Simulation summary

Calculations on AgUS3 (space group R3c) with r²SCAN with independent particles and HSE06's gap yield a polarization anisotropy of the absorption onset of 0.06 eV, an ε∞ (IPA) of 11.09, a maximum theoretical power conversion efficiency (PCE) of a solar absorber layer 30 nm thick of 23.4 % and an α at λ = 589 nm of 27.84 per μm.

With r²SCAN+U with independent particles and r²SCAN+U's gap, we obtain for V2O3 (space group Ibca) a polarization anisotropy of the absorption onset of 0.12 eV, an ε∞ (IPA) of 6.09, an α at λ = 589 nm of 5.77 per μm and a maximum theoretical power conversion efficiency (PCE) of a solar absorber layer 50 nm thick of 9.8 %.

Calculations on CuSbTeSe (space group Pnma) with r²SCAN with independent particles and HSE06's gap yield a polarization anisotropy of the absorption onset of 0.13 eV, an ε∞ (IPA) of 13.80, a maximum theoretical power conversion efficiency (PCE) of a solar absorber layer 30 nm thick of 16.0 % and an α at λ = 589 nm of 34.85 per μm.

With r²SCAN+U with independent particles and r²SCAN+U's gap, we obtain for AlCr12Rh7O48 (space group R3) a polarization anisotropy of the absorption onset of 0.00 eV, an ε∞ (IPA) of 8.65, an α at λ = 589 nm of 29.68 per μm and a maximum theoretical power conversion efficiency (PCE) of a solar absorber layer 30 nm thick of 21.0 %.

Calculations on TaBO4 (space group I41/a) (gap: HSE06, wavelength: 400, thickness: 500) with r²SCAN with independent particles and HSE06's gap yield a polarization anisotropy of the absorption onset of 0.28 eV, an α at λ = 400 nm of 0.00 per μm, a maximum theoretical power conversion efficiency (PCE) of a solar absorber layer 500 nm thick of 0.0 %, an ε∞ (IPA) of 4.87 and an Abbe number of 35.6.

Calculations on Li2CuIn2AlTe6 (space group I-42d) (gap: HSE06, wavelength: 248, thickness: 500) with r²SCAN with independent particles and HSE06's gap yield a polarization anisotropy of the absorption onset of 0.08 eV, an α at λ = 248 nm of 85.37 per μm, a maximum theoretical power conversion efficiency (PCE) of a solar absorber layer 500 nm thick of 20.1 % and an ε∞ (IPA) of 7.08.

With r²SCAN with independent particles and HSE06's gap, we obtain for NaLaSn2(P2S6)2 (space group P1) (gap: HSE06, wavelength: 1550, thickness: 500) a polarization anisotropy of the absorption onset of 0.21 eV, an α at λ = 1550 nm of 0.00 per μm, a maximum theoretical power conversion efficiency (PCE) of a solar absorber layer 500 nm thick of 3.3 %, an ε∞ (IPA) of 6.43 and an Abbe number of 10.8.

Calculations on K8Pr6Se3S12 (space group P2) with r²SCAN+rVV10 with independent particles and HSE06's gap yield a polarization anisotropy of the absorption onset of 0.76 eV, an ε∞ (IPA) of 4.95, a maximum theoretical power conversion efficiency (PCE) of a solar absorber layer 500 nm thick of 19.0 % and an α at λ = 589 nm of 2.39 per μm.